| Compound | Symmetry | Case | Method | Remark | Result |
|---|---|---|---|---|---|
| amorphous In-Ga oxide (In:Ga = 3:1) | - | In atom (bonded to 6 O at 2.07 to 2.59 Å), defect-free, quenched sample 1 | HSE06 on r2SCAN geometries | such values missed their lab check, which had only other elements; a learned potential made the glass | ¹¹⁵In nuclear quadrupole coupling constant (C_Q) 302 MHz |
| GeSi3 | P-4m2 | Na on Ge's site, an ordered alloy | r2SCAN with HSE06 band edges | this method missed its lab check | ε(+1/0) − E_v 0.27 eV; E_c − ε(+1/0) 0.65 eV; ε(0/-1) − E_v 0.78 eV; E_c − ε(0/-1) 0.15 eV |